ScCu9Al2 [No. 12], Va_{Al}×, vs. pure elements, 36 atoms/cell
functional: hybrid DFT (HSE06)
remark: doubtful: it includes the strain energy of another functional's geometry
formation enthalpy: 1.79 eV

Ba8AuIn2(001) [No. 12], d_slab = 7.6 Å
functional: DFT-PBEsol
density of electronic states g(E) within roughly 0.2 eV on either side of the Fermi level: 1.150 states/eV per atom

Ti3RhCo4Ir4 [P2/m]
functional: DFT (r2SCAN)
remark: doubtful: two programs disagree under PBEsol
net spin moment: 0.58 Bohr magnetons per atom

ScHfIrCu(110) [No. 216], d_slab = 9.1 Å
functional: hybrid DFT (HSE06)
remark: doubtful: it includes the strain energy of another functional's geometry
γ_surf: 1.61 J/m²

rhombohedral Bi2Se3 [R-3m], Be substituting for Bi, 1 in 14
functional: r²SCAN+D3(BJ)
unit-cell parameter a: 4.103 angstrom
lattice constant c: 29.30 angstrom
average distance from the dopant site to its 6 nearest neighbors: 3.025 angstrom
change in average atomic volume: -2.263 %

Pb2CdS3 [No. 164], Te_{S} (next to 3 Cd and 3 Pb), 1 out of 27
functional: PET-OMat-S (machine-learned potential)
ΔE_sub: 0.55 eV

In5GaP3As3 [No. 6], Ga_{P}× (site 2 of 3), 24-atom supercell
functional: hybrid DFT (HSE06)
calculated E_LUMO − E_HOMO: 0.000 eV

Ir2Si [No. 62]
functional: hybrid DFT (HSE06)
density of electronic states g(E) within roughly 0.4 eV on either side of the Fermi level: 0.324 states/eV per atom

NiAu8(001) [No. 139], d_slab = 8.0 Å
functional: DFT (r2SCAN)
work function: 5.02 eV

Sn5PbO8 [No. 10]
functional: hybrid DFT (HSE06)
absorption edge at α = 10 μm⁻¹: 2.194 eV
reflectance at 589 nm: 20.20 %
real refractive index (589 nm): 2.561
imaginary refractive index (589 nm): 0.394
real refractive index (193 nm): 2.234
imaginary refractive index (193 nm): 1.349

KAuS3 [C2/c], (001) surface, 3.4 Å film
functional: HSE06+BSE
electron–hole binding energy of the lowest direct excitonic state: 2.319 eV
energy of the lowest optically active exciton: 1.619 eV

LiBa2CuP2 [P-6m2]
functional: hybrid DFT (HSE06)
calculated electronic band gap: 1.09 eV